formula, symmetry, method, lattice contribution to the a-axis thermal conductivity at room temperature (HSE06 + BTE) [W/mK], "b-axis lattice thermal conductivity at room temperature (HSE06, phonon BTE) [W/mK]", "lattice thermal conductivity along the c axis at room temperature (BTE, HSE06) [W/mK]", fractional four-phonon scattering rate Γ4/Γ_tot of heat-carrying phonons at room temperature from the HSE06 Boltzmann transport equation (BTE) [%], lattice thermal conductivity along the most conductive direction at room temperature from the Boltzmann transport equation with HSE06 [W/mK], cutoff MFP giving half of the total lattice thermal conductivity at room temperature by the BTE with the HSE06 hybrid functional [nm]
VHgLiO4, P-421m, HSE06+D3, 4.17, 4.17, 1.17, 25.0, 4.17, 15.3